First-principles data

orthorhombic GdFeO3
functional: r2SCAN+U and HSE06
strongest IR peak position: 305 cm^-1
infrared intensity I_IR of the strongest IR-active phonon: 843 km/mol
combined IR intensity of all vibrational modes: 5154 km/mol
highest polar LO phonon frequency: 651 cm^-1

CaWON2 (space group P1)
functional: DFT-r2SCAN
strongest IR peak position: 742 cm^-1
infrared intensity I_IR of the strongest IR-active phonon: 1574 km/mol
combined IR intensity of all vibrational modes: 12617 km/mol
highest polar LO phonon frequency: 1074 cm^-1

tetragonal CaCuF4 (space group No. 140)
functional: PBEsol+U
strongest IR peak position: 313 cm^-1
infrared intensity I_IR of the strongest IR-active phonon: 372 km/mol
combined IR intensity of all vibrational modes: 1460 km/mol
highest polar LO phonon frequency: 551 cm^-1

monoclinic CuCrV4O12 (space group No. 5)
functional: r2SCAN+U and HSE06
strongest IR peak position: 670 cm^-1
infrared intensity I_IR of the strongest IR-active phonon: 8651 km/mol
combined IR intensity of all vibrational modes: 21341 km/mol
highest polar LO phonon frequency: 977 cm^-1

Ga2Se2S (space group Cc)
functional: DFT-r2SCAN
strongest IR peak position: 333 cm^-1
infrared intensity I_IR of the strongest IR-active phonon: 321 km/mol
combined IR intensity of all vibrational modes: 1269 km/mol
highest polar LO phonon frequency: 367 cm^-1

Sr5CaO6 (space group C2/m)
functional: DFT-r2SCAN
strongest IR peak position: 213 cm^-1
infrared intensity I_IR of the strongest IR-active phonon: 1936 km/mol
combined IR intensity of all vibrational modes: 7698 km/mol
highest polar LO phonon frequency: 488 cm^-1

monoclinic BaSc2Ge3O10 (space group No. 11)
functional: DFT-r2SCAN
strongest IR peak position: 690 cm^-1
infrared intensity I_IR of the strongest IR-active phonon: 1500 km/mol
combined IR intensity of all vibrational modes: 12178 km/mol
highest polar LO phonon frequency: 892 cm^-1

Sc2Zr5O13 (space group R3)
functional: DFT-r2SCAN
strongest IR peak position: 314 cm^-1
infrared intensity I_IR of the strongest IR-active phonon: 5055 km/mol
combined IR intensity of all vibrational modes: 24357 km/mol
highest polar LO phonon frequency: 755 cm^-1